Computed values

DFT-r2SCAN gives an In atom (bonded to 5 O; 2.73 Å from the defect) at interstitial H (charge +1; as a hydroxyl; nearest metals Zn at 2.5 Å, Zn at 2.6 Å, Ga at 2.7 Å, In at 2.7 Å and In at 2.9 Å) in amorphous 2:2:1 indium-gallium-zinc oxide (remark: not checked against measurements; a learned potential made the glass; without the cell's charged background, about 0.2 eV higher per unit of positive charge; with the core hole its sign may differ) an initial-state chemical shift of the In 1s binding energy from its mean in the defect-free film of 0.24 eV and an initial-state indium 1s core-electron binding energy minus that of the same atom without the defect of 0.33 eV. DFT-HSE06 gives interstitial molecular N2 in amorphous indium zinc oxide (In:Zn = 1:1) (located by a void, where at net charge 0 it sits as N2 in molecular form, one N free of metal bonds and the other forming a 2.49 Å Zn–N bond, electron chemical potential at the CBM, referred to gaseous N2) (remark: a learned potential made the glass; not checked against measurements; without dispersion; one site in one model) a formation energy in charge state 0 of 1.13 eV. r²SCAN+rVV10 gives one HF molecule in porous OSG (SiCOH) with CH3/Si = 2/3 (Si27C18O45H54 cell) (at the saddle point of the hop through one cell's limiting aperture, centered 2.25 Å from the closest atom of the undeformed glass, nearest contact F–H 2.40 Å) (remark: the glass is a bond-switching model; the top is approximate, as no saddle converged) a Bader charge q_mol of the molecule of -0.01 e, an intramolecular bond distance of 0.934 Å, a Δr_max of the host atoms of 0.62 Å and an E_strain (glass) of 0.04 eV. harmonic transition-state theory on rev-vdW-DF2 predicts that PF* dissociation to F* and P* on the Rh(111) surface (remark: this method missed its lab check on barriers) has a base-10 logarithm of the forward reaction rate constant in s⁻¹ at 200 °C of 2.8, a base-10 logarithm of the forward reaction rate constant in s⁻¹ at 300 °C of 4.6, a base-10 logarithm of the forward reaction rate constant in s⁻¹ at 400 °C of 5.8 and a common logarithm of the rate constant of the back reaction in s⁻¹ per site, at 300 °C and unit coverages of 8.7. a collision-limit estimate on PBE0-D3(BJ) with Lindemann falloff gives the gas-phase reaction cyclo[C(CH3)(SiCl3)CHCHCHCH] → MeCp + SiCl3 (remark: not checked against measurements) a common logarithm of an upper bound to k in s⁻¹ at 300 °C, N2 bath gas at 100 Pa of -5.0. DFT-PBEsol gives H migration by the interstitial mechanism in Ni (Fm-3m) (path: the lowest for long-range travel) (remark: the same calculation in RPBE missed its lab check) a migration volume (positive if pressure raises the barrier) of 1.0 Å^3, a minimum ∂Em/∂ε_biax over orientations, (111) plane, tensile strain positive of -59 meV/%, a dE_m/dε for in-plane biaxial strain, (111) plane (ε > 0 in tension, max. over orientations) of -8 meV/% and a dE_m/dε (uniaxial stress ∥ [100], tensile ε > 0) of -4 meV/%. r²SCAN+rVV10 gives C in place of N at the 180° domain wall on (21-30) in wurtzite AlN (an IDB* with a kink every 2½ cells, whose step moves those kinks, charge -1, one defect per 123 Å² of wall) (remark: not checked against measurements; uncorrected for its images' field, which can attract the wall) an activation energy of the single wall step that crosses the defect, taken in the easier direction of 1.088 eV, an Eb (wall step through the defect, harder direction) of 1.089 eV, an overall energy barrier for the domain wall to pass the defect, easier direction of 1.534 eV and a maximum cumulative energy rise as the domain wall passes the defect, harder direction of 1.549 eV. r²SCAN+rVV10 gives the reaction 1/2 F2(g) → F(surface) on slab of Mo(110) with preadsorbed O (0.50 ML, 2×1 pattern, threefold hollow positions) and 3.6 F atoms subsequently adsorbed per nm² (1.12 nm² surface cell) (remark: this method missed its lab check) a coverage-averaged reaction energy, 0 → this coverage of -4.10 eV. DFT-PBEsol gives the 8-formula-unit CaTiO3 perovskite supercell with 1 La substituted for Ca and 1 Al for Ti (one SQS supercell relaxed to zero stress, P1 symmetry, apc ≤ bpc ≤ cpc, monodomain, fixed-strain response at T = 0 K) (remark: the same calculation in r2SCAN+rVV10 missed its lab check; a very soft mode makes the permittivity uncertain along one axis; functionals disagree over twofold along one direction; the cell is polar, so this may be a frozen ferroelectric's response; r2SCAN+rVV10 overestimates undoped CaTiO3's permittivity) a minimum principal static relative permittivity of 141, an intermediate principal static relative permittivity of 220 and a max. principal static k-value of 469. transition-state theory on PBEsol with r²SCAN+rVV10's prefactor predicts that a single Ir adatom on Cu(100) (remark: the same calculation in r2SCAN+rVV10 missed its lab check on barriers) has a single-path hopping rate in the most favorable direction at 25 °C of 1.9e-08 s⁻¹, a single-path hopping rate in the most favorable direction at 100 °C of 0.00022 s⁻¹, a single-path hopping rate in the most favorable direction at 250 °C of 9.4 s⁻¹ and a single-path hopping rate in the most favorable direction at 400 °C of 3500 s⁻¹. DD-r²SCAN gives the H-Se pair (H_i–Se_Si) in elemental silicon-I (total magnetic moment 0 μB for q = +1 and 1 μB for q = 0) (remark: depends on the cell's size) a ΔQ in the one-dimensional configuration coordinate diagram (+1/0) of 0.72 amu^½ Å and a largest atomic displacement between the +1 and 0 charge states of 0.05 Å. DFT-HSE06 predicts that the polar Pca2₁ phase of Hf0.5Zr0.5O2 with 6.25 cat.% Ni and compensating vacancies on 3.12% of O sites (σ = 0, Hf15Zr15Ni2O62 SQS (one configuration), monodomain, direction 1 = longest axis, direction 3 = +P defined from the fluorite structure) (remark: not checked against measurements) has a d33 of -0.6 pm/V, a d31 of -2.5 pm/V, a d32 of -1.9 pm/V, a d15 of -1.7 pm/V, a d24 of 7.5 pm/V and an effective piezoelectric coefficient d33,f of a clamped film along c of -1.88 pm/V. DFT-HSE06 predicts that the molecular O2 interstitial defect in a-InGaZnO4 cooled at a rate of 3 K ps⁻¹ (void-adjacent site where it sits as triplet O2 in charge state 0, neither O bonded to a metal) (remark: a learned potential made the glass; not checked against measurements, and a related check on crystals missed; one site in one model) has a (0/−2) transition level below the conduction band of 0.48 eV, a (0/−1) acceptor level below the conduction band of 0.60 eV and a (−1/−2) double acceptor level below the conduction band of 0.35 eV. ωB97M-V/SMD//B3LYP-D4 predicts that the breaking of the Si–N bond by an aqueous HF2⁻ ion in a Si(OSiH3)2(NH2)-NHSiH3 cluster representing silicon oxynitride (1 M etchant, 3 more waters treated explicitly, associative channel) (remark: this method missed its lab check; the change with temperature is unreliable; probably overstates the barrier, as another protonated group would leave first; ωB97M-V's Si-N barriers are far below those from measured etch rates) has a ΔG‡ at 80 °C (maximum rise in G from the reactants or any prior minimum) of 51.2 kJ/mol and a base-10 logarithm of the per-bond Eyring rate in s⁻¹ at 80 °C and an etchant concentration of 1 mol L⁻¹ of 5.3. transition-state theory on r²SCAN+rVV10 gives the reaction O-H* + HfCp2Me2 → O-Hf(C5H5)2Me* + CH4 (HfCp2Me2 = bis(cyclopentadienyl)dimethylhafnium) on non-crystalline HfO2 with 6.7 surface OH groups per square nanometer (surface cell area 1.19 nm², p = 10 Pa) (remark: this method missed its lab check on sticking probabilities; one patch of a glass that a learned potential made) a lg(r_net / s⁻¹) per site, competing pathways excluded, T = 150 °C of 2.2, a lg(r_net / s⁻¹) per site, competing pathways excluded, T = 250 °C of 1.4, a lg(r_net / s⁻¹) per site, competing pathways excluded, T = 350 °C of 0.7 and a lg(r_net / s⁻¹) per site, competing pathways excluded, T = 450 °C of 0.3. ωB97X-D3(BJ) gives the transition state of the gas-phase ligand exchange Pt(MeCp)(CH3)3 + AlI3 → Pt(MeCp)(CH3)2I + Al(CH3)I2 (via the spin-singlet route) a length of the forming Al–C bond of 1.97 Å and a MBO(Al···C) for the bond being formed of 1.00. B3LYP-D4/C-PCM predicts that the aqueous cleavage of the In-O bond of In(OH)2(H2O)-OGa(OH)2(H2O) (a cluster model of an oxide of In, Ga, Zn or Sn, such as IGZO or ITO) by HF with H3O⁺ (pathway with the new ligand coordinating to the metal first, 3 additional explicit waters, preformed etchant complex at 1 mol/L) (remark: this method missed its lab check; the metal has fewer neighbors than in many solids, so may react far more easily than its film; the metal may hold too few waters; ωB97M-V's barriers on metals are below measured ones; forms with a further bridge, which can be much lower, were left out) has a ΔG(lower → upper point) at T = 25 °C using the barrier-determining pair from ωB97M-V of 49.4 kJ/mol. DFT-r2SCAN predicts that an O atom (neighbours Zn at 1.91 Å (which has 4 O), Zn at 1.99 Å (5 O), In at 2.13 Å (5 O), Zn at 2.35 Å (5 O)) in amorphous 5:1:3 indium-gallium-zinc oxide (defect-free, melt-quenched sample 2) (remark: not checked against measurements; a learned potential made the glass) has an initial-state chemical shift of the O 1s binding energy from its mean in the defect-free film of -0.10 eV. PBE0-D3(BJ) predicts that the gas-phase reaction TeH(OEt) → TeH2 + MeCHO (remark: not checked against measurements) has a heat of reaction at 298 K (ΔH, negative if exothermic) of 4.8 kJ/mol and a ΔS_rxn at 298 K and 1 bar of 151 J/(mol K). DFT-r2SCAN gives missing O atom with H added, near the boundary of amorphous HfO2 on amorphous In3GaZn2O8 (2.9 angstroms inside the In3GaZn2O8 (amorphous) from interface 1) (remark: one site in one model; the passivant doesn't stay bonded at the defect; its depth differs with its charge; this method missed its lab check) an equilibrium O-H bond length, charge state +3 of 1.006 Å, a harmonic O-H stretch wavenumber, charge state +3 of 2948 cm-1 and a harmonic O–²H stretching frequency, charge state +3 of 2146 cm-1. r²SCAN with semicore states predicts that an O atom (bonded to 1 In, 1 Ga and 2 Zn at 1.84 to 2.19 Å) (the higher in coupling of 2 such) in amorphous 2:1:3 indium-gallium-zinc oxide (defect-free, melt-quenched sample 2) (remark: such values missed their lab check; a learned potential made the glass) has an electric quadrupole coupling constant C_Q of the O-17 nucleus of 2.11 MHz. transition-state theory on r²SCAN+rVV10 predicts that MoCl5 adsorbed on a full inhibitor layer of aniline (bound by aniline → C6H6N* + H*; 4.5 per nm²), less one molecule per cell, on clean C54-TiSi2(001) surface (1.57 nm² supercell) (remark: not checked against measurements; the slab has a lower form; with estimated vibrations) has an Arrhenius Ea for molecular desorption at 400 °C of 2.24 eV, a log10(A_des / s⁻¹) for molecular desorption at 400 °C of 19.4, a log10 k_des (k_des in s⁻¹) for desorption of the intact molecule at 250 °C of -2.3, a log10 k_des (k_des in s⁻¹) for desorption of the intact molecule at 400 °C of 2.6 and a log10 k_des (k_des in s⁻¹) for desorption of the intact molecule at 550 °C of 5.6. HISS + one-dimensional multiphonon theory with HSE06 coupling gives a Pd dopant on a Si site (PdSi) in α-quartz silicon(IV) oxide (total magnetic moment 1 μB for q = +1 and 2 μB for q = 0) (remark: the spin is unsure; a lower state was found; from an extrapolated curve; such values missed their lab check badly, and real capture can be far faster) a direct nonradiative multiphonon hole capture cross section at T = 300 K, initial charge state 0 of 6.8e-16 cm². DFT-PBEsol predicts that SrTiO3 in its perovskite form ((001) film at 0% biaxial strain, space group Cc, pseudocubic axes a ≤ b) (remark: not checked against measurements; its symmetry isn't settled) has a lattice parameter a of 3.893 Å, a unit cell parameter b of 3.893 Å, a unit cell parameter c of 3.893 Å, a formula unit volume Vfu of 59.00 Å^3, a mean octahedron–anion–octahedron bond angle of 170.3 ° and a max. cell-angle deviation from 90° of 0.1 °.